According to HSE06, Hf_Al-V_O in θ-aluminium oxide in C2/m, #12 (charge 0, spin 1/2, on the Al site with 6 O at a mean 1.93 Å and the O site with 3 Al at a mean 1.79 Å, about Cs symmetry, nucleus: Al with 4 O at 1.74 to 1.80 Å, 5.07 Å from the atom with the most spin, mean of 2 alike) (remark: the isotropic part lacks core polarization) has a principal ²⁷Al hyperfine value (smallest in size) of 12.6 MHz, a principal ²⁷Al hyperfine value (middle in size) of 12.7 MHz and a principal ²⁷Al hyperfine value (largest in size) of 15.7 MHz.

According to r2SCAN molecular dynamics, one impact of a neutral 50 eV Ar atom on HF-dosed α-quartz SiO2(0001) (9.7 geminal silanols nm⁻², 5.6 HF nm⁻²) (θ_i = 0°, aimed at a spot 0.1 Å from the highest-lying Si atom, trajectory line 0.63 Å from O lying 3.1 Å above the top and 0.63 Å from H lying 2.6 Å above the top, T = 0 K, depth counted down from the host's highest atom, negative above it) (remark: the total energy wasn't well conserved; one trajectory, not a mean) has a gain in potential energy (at 0.8 fs) of 0.00 eV, a gain in potential energy (at 5 fs) of 0.17 eV, a gain in potential energy (at 9.2 fs) of 1.77 eV, a gain in potential energy (at 13.5 fs) of 9.22 eV, a gain in potential energy (at 16.1 fs) of 13.20 eV and a gain in potential energy (at 19.1 fs) of 11.18 eV.

At the RPBE level, a Ga dangling bond (backed by three As) near the interface of Al2O3 on In0.5Ga0.5As(110) (0.8 Å into the In0.5Ga0.5As from interface 2, the lower (110) face of In0.5Ga0.5As against Al2O3, total charge 0, reaction: Ga• + H2 → Ga-H + H) (remark: one path at one site in one model; may include a change elsewhere in the stack; not checked against measurements) shows a reaction energy from separated reactants to separated products of 1.77 eV.

According to HSE06, the Cd_Zn defect in ordered ZnSe0.25S0.75 in P-43m, #215 (ordered alloy) (remark: a further charge may be stable) has an only stable charge of 0.00 e.

According to rev-vdW-DF2, an ordered monolayer of the thiol C4H10S (R-SH → RS* + H*, R = butyl, H* on a surface anion) on pristine (10-10) face of GaN (2.43 molecules per square nanometre, with 2 in the computational cell) (remark: this kind of calculation missed its lab check; such changes were mostly too negative) has a change in work function on coating (the step in the vacuum level, with no band bending) of -0.88 eV.

At the optB88-vdW//rev-vdW-DF2 level, the reaction Hf(N(CH3)2)(Cp)* → Hf(N(CH3)2)* + (Cp)* on Si-terminated HfSi(210) (axes b < c < a) (remark: the same calculation in rev-vdW-DF2 missed its lab check; the saddle has no imaginary mode on a rigid slab; a much lower path may exist) shows an activation barrier from the adsorbed reactant of 2.03 eV.

According to r2SCAN+rVV10, the reaction O-H* + AlCl3 → O-AlCl2* + HCl (first ligand exchange) on m-ZrO2(001) surface hydroxylated with 7.5 bridge-bonded OH per nm² (surface supercell of 1.07 nm²) has a zero-point correction to the activation barrier (from the adsorbed state) of -0.16 eV, a zero-point correction to the transition-state energy (relative to the separated reactants) of -0.08 eV, a zero-point correction to the adsorption energy before reaction of 0.08 eV and a zero-point correction to the reaction energy (from the separated reactants to the separated products) of -0.09 eV.

At the r2SCAN with HSE06 band edges level, the Pt_i defect in anosovite-type tritantalum pentanitride (atoms exchanged with reservoirs of the pure elements) (remark: a lower state may be missing; not checked against measurements) shows a formation energy with Fermi level in mid gap of 1.11 eV and a most stable charge with Fermi level in mid gap of 2 e.

At the r2SCAN-D4/SMD//B3LYP-D4 level, the aqueous oxidation of the Ge-Si bond of GeH2-Si on an edge of a ten-atom cage cut from silicon and capped with H, as on a (100) face, with Si elsewhere (a cluster model of SiGe) by H2O2 (microsolvated by 3 additional waters, etchant at 1 mol L⁻¹, alternative to the lowest-energy path found, oxidation in a single step) (remark: this method missed its lab check; ωB97M-V's barriers for Ge and SiGe are far above those from measured etch rates) shows a Gibbs energy barrier at 25 °C (largest rise from the reactants or any minimum reached first) of 94.6 kJ/mol.

At the PBEsol on HSE06 geometries level, Mg_Hf-Ta_Hf in ferroelectric orthorhombic hafnium dioxide (charge -2, spin 1/2, about C1 symmetry, nucleus: Ta with 7 O at 1.94 to 2.40 Å, part of the defect and with the most spin) (remark: transition-metal guests' couplings missed their lab check; much of the isotropic part may be the PAW potential's error; the PAW potential made test molecules' isotropic parts too large; the electron may be partly the host's own; the orbital term is left out, and may be large; the isotropic part lacks core polarization) shows an isotropic ¹⁸¹Ta hyperfine coupling a of -234 MHz.

At the PBEsol on r2SCAN geometries level, Cd on Al's site in TiAl3 in I4/mmm (the lowest of the inequivalent sites, rich limits set by the pure elements or spontaneous vacancies, ignoring other compounds) (remark: not checked against measurements) shows a solution energy (Ti-rich, Cd from bulk Cd) of 0.45 eV and a solution energy (Al-rich, Cd from bulk Cd) of 0.99 eV.

At the RPBE ΔSCF on r2SCAN+rVV10 geometries level, a surface Ta atom (bonded to H and 3 N, and to 2 C and S of the adsorbate; 0.1 Å above the adsorbate-free surface's top heavy atom) beside reacted EtSH (split into C2H5 (on Ta), S (on Ta) and H (on Ta)) on bare θ-TaN(0001), ending in Ta (coverage 1.12 per nm²) (remark: its lab check passed, but had no case like this; the surface is metastable, as it has a lower form; its calibration, in a metal, may not carry over; other products may be lower) shows a core-level Ta 4f7/2 binding energy (from the Fermi level, calibrated to one measured line) of 23.16 eV.

At the ωB97M-V/SMD//B3LYP-D4 with 12 explicit outer waters level, [Fe(CN)(H2O)5]²⁺ + CN⁻ = [Fe(CN)2(H2O)4]⁺ + H2O (aqueous) (ligand, in any protonation state: cyanide) (remark: this method missed its lab check; the method's mean absolute error on like measurements is 2.5 log units; a structure keeps a stray imaginary mode) shows a log10 of the binding constant at 25 °C of 4.9 and a standard Gibbs energy of reaction at 25 °C of -27.9 kJ/mol.

At the BEEF-vdW on rescaled rev-vdW-DF2 geometries level, substitutional B at the Ni site 4.3 Å below the Al-terminated NiAl(100) surface (remark: the same calculation in rev-vdW-DF2 missed its lab check on pure metals; the clean slab may be magnetic) shows a substitution energy (B taken from gaseous BH3 minus 3/2 H2, Ni returned to ferromagnetic solid Ni) of 1.97 eV.

According to ωB97M-V/SMD//B3LYP-D4, aqueous H2O2/NH3 oxidation of the corner Si(OH)-Si bond on an H-terminated Si10 cage representing Si(111) (3 additional explicit water molecules, 1 M preassociated etchant, stepwise oxidation) (remark: this method missed its lab check) has an electronic energy of the reactant complex relative to the separated reactants of -47.4 kJ/mol, an electronic energy of the first transition state relative to the separated reactants (Si-O forms) of -22.5 kJ/mol, an electronic energy of the first intermediate relative to the separated reactants (adduct) of -43.7 kJ/mol, an electronic energy of the second intermediate relative to the separated reactants (with the bond broken and a new group on the center) of -8.0 kJ/mol and an electronic energy of the product complex relative to the separated reactants of -550.6 kJ/mol.

At the HSE06 on r2SCAN geometries level, an O vacancy holding one H (charge 0; as H on metal; the missing O was bonded to 1 In, 1 Ga and 1 Zn; nearest metals Zn at 1.7 Å, Ga at 2.0 Å, In at 2.6 Å, Ga at 3.1 Å and Ga at 3.3 Å) in amorphous multicomponent oxide with In, Ga and Zn cations in a mole ratio of 1:2:1 (remark: not checked against measurements; a learned potential made the glass; it may ionize in a larger cell; this form is never the stable one in HSE06) shows a standard deviation of the whole ESR pattern from In, Ga and H hyperfine splittings of 174.8 mT, a standard deviation of the whole ESR pattern from In, Ga and H hyperfine splittings (without the nucleus that adds most) of 114.8 mT and a participation ratio of the spin (as a share of a cell of about 170 atoms) of 0.029.

According to rev-vdW-DF2, an ordered monolayer of the carboxylic acid C11H5F17O2 (R-COOH → RCOO* + ½ H2, R = 1H,1H,2H,2H-perfluorodecyl) on unmodified copper (110) (2.79 molecules per square nanometre, with 1 in the computational cell) has a number of gauche bonds in the tails of 0 per cell, a mean number of bonds to the surface of 3 per molecule and a mean bond length from the molecule's O to the surface's Cu of 2.06 Å.

According to r2SCAN+rVV10, a short-circuited TaN(111)/Hf0.5Zr0.5O2(001)/TaN(111) capacitor with a polar Pca2_1 film and Ta-terminated electrodes (8 cation planes thick, ordered alloy, rock-salt TaN strained to fit the film, abrupt single-domain model, polarization counted from cubic fluorite, with 1/2 O added and 1/2 H added for each outermost cation at its top interface, polarized toward the top interface) (remark: not checked against measurements) has a mean out-of-plane polar cation-anion offset in the bulk of 0.29 Å.

At the transition-state theory on r2SCAN+rVV10 level, the reaction F* + H* → HF(g) (recombinative desorption) at neighbouring atoms of two dimers in one row (Ge-F and Ge-H) on otherwise clean Ge(001)-2×1 (2.56 nm² cell) (remark: this method missed its lab check on barriers) shows a log10 of the rate constant of crossing the barrier in s⁻¹ (300 °C) of -1.1, a log10 of the rate constant of crossing the barrier in s⁻¹ (400 °C) of 1.0 and a log10 of the rate constant of crossing the barrier in s⁻¹ (500 °C) of 2.6.

According to HSE06-D3//r2SCAN+rVV10, Si2Cl6/GaAs(110), clean surface (intact molecule, surface coverage 0.74 nm^-2) (remark: the same calculation in r2SCAN+rVV10 missed its lab check; at best metastable, as a reacted form is lower in r2SCAN+rVV10) has an adsorption energy (negative if bound) of -0.90 eV.

At the r2SCAN level, an O atom (bonded to 3 In and 1 Zn; 3.20 Å from the defect) at an O vacancy (charge 0; the missing O was bonded to 3 In and 1 Zn; nearest metals In at 1.7 Å, In at 2.2 Å, Zn at 2.3 Å, In at 2.7 Å and Zn at 3.4 Å) in amorphous oxide of In and Zn in the atomic ratio 2:1 (remark: such values missed their lab check; a learned potential made the glass; it may ionize in a larger cell) shows a quadrupole coupling C_Q of ¹⁷O of -2.40 MHz and a field-gradient asymmetry η of 0.52.

At the r2SCAN+rVV10//rev-vdW-DF2 level, SiHCl2 on Rh(100) (remark: the same calculation in rev-vdW-DF2 missed its lab check) shows a formation energy (against HCl(g), SiH4(g) and H2(g)) of -3.96 eV.

According to HSE06 (relaxed in HSE06), interstitial O in amorphous In-Zn oxide (In:Zn = 1:1) (Fermi level at the conduction band minimum, against ½O2) (remark: a learned potential made the glass; not checked against measurements, and a related check on crystals missed) has a standard deviation over sites of the formation energy (charge 0) of 0.14 eV.

At the r2SCAN with half a core hole level, an O atom (neighbours Ga at 1.86 Å (which has 4 O), Ga at 1.87 Å (5 O), In at 2.05 Å (5 O); 3.35 Å from the defect) at an O vacancy (charge 0; the missing O was bonded to 1 In and 2 Ga; nearest metals Ga at 1.3 Å, Ga at 1.4 Å, In at 2.6 Å, Ga at 3.3 Å and In at 3.7 Å) in amorphous oxide of In and Ga in the atomic ratio 1:5 (spectral broadening 1 eV, measured ZnO peak used as the energy calibration standard) (remark: not checked against measurements; a learned potential made the glass) shows a peak cross-section of the O K-edge absorption (1st of 2 peaks) of 0.78 Mb and a peak cross-section of the O K-edge absorption (2nd of 2 peaks) of 1.16 Mb.